Calculated properties

Task: estimate the LDA result for hexagonal AuSi2Y2Zn (space group P-6m2).
Answer: formation energy -0.8 eV/atom

Q: What does rSCAN give for tetragonal Ge2Ti (space group I4/mmm)?
A: The formation energy is -0.2 eV/atom.

Task: estimate the LDA result for tetragonal O6ScTaZr (space group P4_2nm) (remark: doubtful: it includes the strain energy of another functional's geometry).
Answer: formation energy -3.6 eV/atom

Task: estimate the r²SCAN+rVV10 result for monoclinic ordered PbGe0.5Si0.5Te4 (space group C2/m).
Answer: formation energy 0.1 eV/atom